When RuRh3Al4 [Pmmm] is calculated with HSE06 (remark: without LO-TO splitting), the highest zone-center phonon frequency is 363 cm-1.
When CuCrO2 [Cmcm] (at 6 GPa) is calculated with LDA, the net magnetic moment is 0.0 μB/atom.
We ran HSE06 on BaPtNiAs2 [I-4m2] and found that its formation energy is -0.7 eV/atom.
When Ti3Zn2Ga [Cmmm] is calculated with r²SCAN, the formation energy is -0.3 eV/atom.